Q: What does DFT (LDA) give for barium-doped tetragonal HfO2 (space group P42/nmc) with Ba on 6.25% of its cation sites and compensating vacancies on 3.12% of its O sites (Hf30Ba2O62 SQS supercell, one configuration, matched to the polar phase's (001) plane at 0% biaxial strain, own lowest-energy orientation) (remark: the same calculation in r2SCAN+rVV10 missed its lab check; the tetragonal cell is distorted, and is tetragonal only on average)?
A: The relative energy with respect to the ferroelectric Pca2_1 film is 13.9 meV per formula unit.

Q: What does r2SCAN+rVV10 give for yttrium-doped tetragonal HfO2 (space group P42/nmc) with Y on 6.25% of its cation sites and compensating vacancies on 1.56% of its O sites (Hf30Y2O63 SQS supercell, one configuration, matched to the polar phase's (111) plane at +1% biaxial strain, own lowest-energy orientation) (remark: this method missed its lab check; the tetragonal cell is distorted, and is tetragonal only on average)?
A: The relative energy with respect to the ferroelectric Pca2_1 film is 32.8 meV per formula unit.

Q: What does r2SCAN+rVV10 give for antipolar o-ZrO2 (Pbca) with Ti substituted at 12.5% of the cation sites (Zr28Ti4O64 SQS supercell, one configuration, matched to the polar phase's (111) plane at 0% biaxial strain, own lowest-energy orientation) (remark: not checked against measurements)?
A: The relative energy with respect to the ferroelectric Pca2_1 film is -5.4 meV per formula unit.

Task: estimate the DFT-r2SCAN result for ZrO2 (polar orthorhombic Pca2₁) doped with Nd on 6.25% of the cation sublattice and charge-balanced by vacancies on 1.56% of O sites (Zr30Nd2O63 SQS supercell, one configuration, matched to the polar phase's (111) plane at +2% biaxial strain, own lowest-energy orientation) (remark: not checked against measurements).
Answer: relative energy with respect to the ferroelectric Pca2_1 film 0.0 meV per formula unit